Computed values

- monoclinic C$_{14}$H$_{14}$BrNO$_{2}$ (space group Cc, No. 9): r²SCAN+rVV10 m$_{e}$* (DOS) 7.6 m_e, N$_{C}$ (300 K) 5.2e+20 cm⁻³, energy separation to the next conduction band 0.00 eV, effective hole mass 26 m_e, m*$_{DOS}$,h 16 m_e, effective density of states in the valence band at room temperature 1.6e+21 cm⁻³